Simulation summary

r²SCAN run on AlSc8Ba16Li8Si15 (P1, #1) finished: heat of formation = -0.52 eV per atom
r²SCAN+rVV10 run on CdAg2GeTe2Se2 (C2, #5) finished: heat of formation = -0.25 eV per atom
r²SCAN+D4 run on Ra2P (P-3m1) finished: heat of formation = -0.88 eV per atom
HSEsol run on Pd3PbO4 (Imma, #74) finished: heat of formation = -0.73 eV per atom
r²SCANh run on Sn7Zn16PbO32 (C2/m, #12) finished: heat of formation = -1.68 eV per atom
r²SCAN run on In2CuPS2 (I-4m2, #119) finished: heat of formation = -0.54 eV per atom
r²SCAN+rVV10 run on Ag2GeSe2S (Cmc21, #36) finished: heat of formation = -0.22 eV per atom
r²SCAN run on In4Al4Se3S5 (Cc) finished: heat of formation = -0.89 eV per atom
HSE run on InLaS2 (R-3m, #166) finished: heat of formation = -1.57 eV per atom
r²SCAN run on SnGaNi (P4/nmm, #129) finished: heat of formation = -0.19 eV per atom
DFT-LDA run on In3Ir2RuLa3 (P-62m, #189) finished: heat of formation = -0.57 eV per atom
r²SCAN run on Co13Ge3 (Pm-3m, #221) finished: heat of formation = 0.00 eV per atom
HSE run on Al2BiAcO6 (Imm2, #44) finished: heat of formation = -2.74 eV per atom
r²SCAN run on Zn14Ni8Ca (C2/m, #12) finished: heat of formation = -0.17 eV per atom
r²SCAN+D4 run on Y3C (C2/m) finished: heat of formation = -0.27 eV per atom
r²SCAN run on Ir2FeMg (Fm-3m, #225) finished: heat of formation = -0.30 eV per atom
revTPSS run on AcB6 (Pm-3m, #221) finished: heat of formation = -0.58 eV per atom
r²SCAN run on Bi2Zr10Ca2N5 (I-4m2, #119) finished: heat of formation = -1.28 eV per atom
r²SCAN+D4 run on LiTa4Se8 (C2/m), no spin finished: heat of formation = -1.03 eV per atom
r²SCAN run on Al10MgO15 (P3, #143) finished: heat of formation = -3.10 eV per atom
r²SCAN run on Nb2TaN3 (P-6m2, #187) finished: heat of formation = -1.33 eV per atom
r²SCANh run on Ag8Cu8Al15ReS32 (P-4) finished: heat of formation = -0.88 eV per atom
HSE run on PbCa3O4 (I4/mmm, #139) finished: heat of formation = -2.41 eV per atom
r²SCANh run on Ag24As7PS32 (Cm) finished: heat of formation = -0.20 eV per atom
r²SCAN run on Ti2HfMg (P-3m1, #164) finished: heat of formation = 0.07 eV per atom
r²SCAN+rVV10 run on AlCdMgAgS4 (I-4, #82) finished: heat of formation = -1.05 eV per atom
r²SCAN run on GdSiPN4 (I-4) finished: heat of formation = -1.25 eV per atom
r²SCAN run on SrCd3GeS6 (Cc) finished: heat of formation = -1.00 eV per atom
r²SCAN+U run on Ni4CuLaSr6Te4O24 (P-1, #2) finished: heat of formation = -2.10 eV per atom
r²SCAN run on V2TiO7 (C2/m, #12) finished: heat of formation = -2.69 eV per atom
r²SCAN run on TiTaReIn (P4/nmm) finished: heat of formation = -0.28 eV per atom
r²SCAN+D4 run on Mo6HfS14I4Br2Cl6 (C2/m, #12) finished: heat of formation = -0.91 eV per atom